Computed values

Task: estimate the rVV10 result for TiMo2S5Se (P3m1) (remark: without LO-TO splitting).
Answer: highest-frequency Γ mode without LO–TO splitting 428 cm^-1

Task: estimate the GGA-PBEsol result for Ti4V (I4/m) (remark: without LO-TO splitting).
Answer: highest-frequency Γ mode without LO–TO splitting 224 cm^-1